Computed values

V3O7 (Pmmn), Cl substituting for O (site 1 of 3), 1 in 28 by LDA (remark: doubtful: the moment doesn't fit the electron count, so bands are partly filled on this k-mesh) → net spin magnetisation per cell 4.648 μB, maximum site-projected spin moment 1.236 μB
Au5Ag6Cu (Immm, orthorhombic), (001)-oriented surface, thickness t = 12.0 Å by r²SCAN → E_vac − EF 4.5 eV